TiV3C2As2 (P3m1) by r²SCAN -> rigidity modulus 135 GPa, modulus of elasticity 333 GPa, Poisson's ratio 0.23, calculated density 6.42 g/cm3, bulk modulus under hydrostatic loading 207 GPa, universal anisotropy index A^U 0.25
La2Au4Zn3In (P-4m2) by r²SCAN -> reflectance at 450 nm 52 %, reflectance at 550 nm 60 %, reflectance at 633 nm 66 %, reflectance at 650 nm 67 %